We ran DFT-r2SCAN on GaPd<sub>2</sub> (space group C2/m, monoclinic) and found that its electronic DOS in a window of about ±0.2 eV centered on the Fermi energy is 0.277 states/eV per atom, its shear modulus (VRH average) is 42.69 GPa, its aggregate Young's modulus Y (VRH) is 117.6 GPa, its Hill-averaged Poisson ratio is 0.378, its longitudinal acoustic velocity (polycrystalline average) is 4.518 km/s and its transverse sound velocity v<sub>t</sub> of the polycrystalline aggregate is 2.004 km/s.